Simulation summary

According to HSE, an isolated sheet of In6 S1 Se5 has an ionization potential of 6.54 eV.
At the DFT-LDA level, a sheet of PbSn3O4 (+2.4% uniaxial strain along a shortest lattice vector) (remark: doubtful) shows an ionization potential of 4.87 eV.
According to GGA-PBEsol, a sheet of HfSn2S6 has an ionization potential of 6.57 eV.
According to HSE, an isolated sheet of gold(I) chloride has an ionization potential of 6.55 eV.
According to HSE06@PBE, an isolated sheet of ordered Hf₀.₅Zr₀.₅Si₀.₅Ge₀.₅Te₄ (uniaxial Δa/a0 = +2%, with a the shortest lattice vector) has an ionization potential of 5.11 eV.
At the GGA-PBE level, a sheet of SnPt2Se6 (+1% biaxial strain in its plane) shows an ionization potential of 5.66 eV.
At the LAK level, an isolated sheet of ordered Sn₀.₅Ge₀.₅S₀.₅Se₀.₅ (biaxial in-plane strain ε = +1%) (remark: doubtful) shows an ionization potential of 4.80 eV.
At the SCAN level, an isolated sheet of ordered Sn₀.₇₅Ge₀.₂₅S₀.₂₅Se₁.₇₅ (biaxial in-plane strain ε = +2%) (remark: doubtful) shows an ionization potential of 6.37 eV.